Calculated properties

According to r2SCAN meta-GGA, the Ni_Cu–Cl_Cu defect pair in cubic copper in Fm-3m (4.41 Å pair in a 108-site cell, parent sites 4.37 Å apart, 2 host atoms common to both first shells) has a minimum Cl-Cu distance of 2.60 Å and an offset Δr(Cl) from the lattice site of 0.03 Å.